DFT results

When monoclinic ordered Ge$_{0.375}$Si$_{0.625}$ (No. 8) (+1.5% [100] uniaxial strain, lateral dimensions fixed) is calculated with PET-OMat-S (machine-learned potential), the minimum optical phonon frequency ω$_{min}$ at the Γ point (imaginary modes negative) is 79.77 1/cm. When Ge4SnS3Te2 (I4mm) is calculated with PET-OMat-S (machine-learned potential), the minimum optical phonon frequency ω$_{min}$ at the Γ point (imaginary modes negative) is -131.5 1/cm. We ran GGA-PBEsol on rock-salt RbBr (Fm-3m) (+2% biaxial strain in the (001) plane, other dimensions held) and found that its minimum optical phonon frequency ω$_{min}$ at the Γ point (imaginary modes negative) is 71.78 1/cm, its ⟨ε$_{∞}$⟩ is 2.534, its n$_{∞}$ (orientational average) is 1.592 and its birefringence Δn (n$_{e}$ − n$_{o}$) is 0.006. As measured, unstrained RbBr (Fm-3m) has an electronic permittivity of 2.33 and a refractive index of 1.523 (long-wavelength limit, n infinity). When monoclinic ordered Si$_{0.5}$Sn$_{0.5}$ (No. 15) ((001) plane strained biaxially by +1%, remaining dimensions unchanged) is calculated with MACE-MPA-0 (machine-learned potential), the minimum optical phonon frequency ω$_{min}$ at the Γ point (imaginary modes negative) is 60.96 1/cm. When tetragonal barium diselenide (No. 139) is calculated with PBE+D3, the minimum optical phonon frequency ω$_{min}$ at the Γ point (imaginary modes negative) is 55.45 1/cm. We ran MACE-MPA-0 (machine-learned potential) on orthorhombic Ge$_{3}$N$_{2}$O$_{3}$ (No. 36) and found that its minimum optical phonon frequency ω$_{min}$ at the Γ point (imaginary modes negative) is 74.26 1/cm. When cubic ordered Ge$_{0.125}$Si$_{0.875}$ (No. 215) (biaxial ε$_{∥}$ = -2.4%, (001) plane) is calculated with GGA-PBE, the minimum optical phonon frequency ω$_{min}$ at the Γ point (imaginary modes negative) is 109.6 1/cm. We ran rigid-ion Morse (force field) on MgTiO3 (C2/c) and found that its minimum optical phonon frequency ω$_{min}$ at the Γ point (imaginary modes negative) is 115.6 1/cm. We ran PET-OMat-S+D3(BJ) (machine-learned potential) on InGaN2 (P3m1) (+3.6% shear strain between [0001] and [1-100]) and found that its minimum optical phonon frequency ω$_{min}$ at the Γ point (imaginary modes negative) is 105.4 1/cm. We ran GGA-PBEsol on orthorhombic Cd$_{3}$SeTe$_{2}$ (No. 44) and found that its minimum optical phonon frequency ω$_{min}$ at the Γ point (imaginary modes negative) is 33.80 1/cm. When zincblende Si$_{0.5}$Ge$_{0.5}$ (biaxial ε$_{∥}$ = -1%, (001) plane) is calculated with GFN1-xTB (tight binding), the minimum optical phonon frequency ω$_{min}$ at the Γ point (imaginary modes negative) is 338.1 1/cm. We ran GGA-PBEsol on rhombohedral Cr$_{3}$O$_{7}$P (No. 160) and found that its minimum optical phonon frequency ω$_{min}$ at the Γ point (imaginary modes negative) is -114.6 1/cm. When RuSe2 (Pnnm) is calculated with GGA-PBE, the minimum optical phonon frequency ω$_{min}$ at the Γ point (imaginary modes negative) is 122.9 1/cm. When trigonal ordered In$_{0.5}$Al$_{0.5}$N (No. 156) is calculated with DFT-LDA, the minimum optical phonon frequency ω$_{min}$ at the Γ point (imaginary modes negative) is 146.7 1/cm. We ran PET-OMAD-S (machine-learned potential) on trigonal Cd$_{2}$HgS$_{2}$Se (No. 156) (biaxial ε$_{∥}$ = +0.8%, (0001) plane) and found that its minimum optical phonon frequency ω$_{min}$ at the Γ point (imaginary modes negative) is 24.11 1/cm. We ran MACE-MPA-0 (machine-learned potential) on C1b MnPtSn (6 GPa) and found that its minimum optical phonon frequency ω$_{min}$ at the Γ point (imaginary modes negative) is 161.6 1/cm. We ran PET-MAD-S 1.6 (machine-learned potential) on C3GeSi6 (R3m) and found that its minimum optical phonon frequency ω$_{min}$ at the Γ point (imaginary modes negative) is 96.83 1/cm. When cubic CMg$_{3}$Te (No. 221) (biaxial ε$_{∥}$ = -0.8%, (001) plane) is calculated with GGA-PBEsol, the minimum optical phonon frequency ω$_{min}$ at the Γ point (imaginary modes negative) is 117.8 1/cm. When monoclinic ordered In$_{0.5}$Ga$_{0.5}$SbN$_{2}$ (No. 6) is calculated with MACE-MPA-0 (machine-learned potential), the minimum optical phonon frequency ω$_{min}$ at the Γ point (imaginary modes negative) is 41.08 1/cm. We ran DFT-LDA on tetragonal AlLi$_{5}$N$_{2}$Te (No. 123) and found that its minimum optical phonon frequency ω$_{min}$ at the Γ point (imaginary modes negative) is 106.1 1/cm. When oldhamite (calcium sulfide) ([001] axis strained uniaxially by -1%) is calculated with GGA-PBE, the minimum optical phonon frequency ω$_{min}$ at the Γ point (imaginary modes negative) is 211.6 1/cm, the ⟨ε$_{∞}$⟩ is 5.005, the n$_{∞}$ (orientational average) is 2.237 and the birefringence Δn (n$_{e}$ − n$_{o}$) is 0.004. When orthorhombic N$_{5}$Nb$_{2}$Ta$_{2}$V (No. 44) is calculated with PET-OMAD-S (machine-learned potential), the minimum optical phonon frequency ω$_{min}$ at the Γ point (imaginary modes negative) is -136.1 1/cm. When aluminum nitride is calculated with GGA-PBE, the minimum optical phonon frequency ω$_{min}$ at the Γ point (imaginary modes negative) is 235.8 1/cm, the ⟨ε$_{∞}$⟩ is 4.562, the n$_{∞}$ (orientational average) is 2.136 and the birefringence Δn (n$_{e}$ − n$_{o}$) is 0.051. As measured, it has an electronic permittivity of 4.6 and a refractive index of 2.15 (infrared). We ran SevenNet-0 (machine-learned potential) on tetragonal Hf$_{2}$Mg$_{3}$O$_{9}$Zr (No. 123) and found that its minimum optical phonon frequency ω$_{min}$ at the Γ point (imaginary modes negative) is -239.1 1/cm. When cubic Br$_{4}$GeMg$_{4}$ (No. 215) is calculated with GGA-PBEsol, the minimum optical phonon frequency ω$_{min}$ at the Γ point (imaginary modes negative) is -69.83 1/cm and the birefringence Δn (n$_{e}$ − n$_{o}$) is 0.000. When trigonal Cu$_{3}$In$_{2}$Li (No. 164) is calculated with PET-MAD-S 1.6 (machine-learned potential), the minimum optical phonon frequency ω$_{min}$ at the Γ point (imaginary modes negative) is 41.39 1/cm. We ran PET-OMat-S (machine-learned potential) on Cd2STe (P-4m2) (+0.5% biaxial strain in the (110) plane) and found that its minimum optical phonon frequency ω$_{min}$ at the Γ point (imaginary modes negative) is 41.96 1/cm. When trigonal Ni$_{2}$RuSi$_{6}$ (No. 164) is calculated with MACE-MPA-0 (machine-learned potential), the minimum optical phonon frequency ω$_{min}$ at the Γ point (imaginary modes negative) is 61.63 1/cm. When cubic Nb$_{6}$SnZn (No. 200) is calculated with MACE-MPA-0 (machine-learned potential), the minimum optical phonon frequency ω$_{min}$ at the Γ point (imaginary modes negative) is 53.10 1/cm. We ran GGA-PBEsol on tetragonal ordered Sn$_{0.25}$Si$_{0.75}$ (No. 115) and found that its minimum optical phonon frequency ω$_{min}$ at the Γ point (imaginary modes negative) is 88.47 1/cm. We ran PET-OMat-S (machine-learned potential) on NbP (I41md) (-0.5% biaxial strain in the (001) plane) and found that its minimum optical phonon frequency ω$_{min}$ at the Γ point (imaginary modes negative) is 178.1 1/cm. When Li2HfTeO6 (R3) is calculated with MACE-MPA-0+D3(BJ) (machine-learned potential), the minimum optical phonon frequency ω$_{min}$ at the Γ point (imaginary modes negative) is 152.7 1/cm.